Calculated properties

* ordered Cs0.5K0.5Si in P23, v_{K} (q = 0), K-rich: r2SCAN meta-GGA E_form 1.33 eV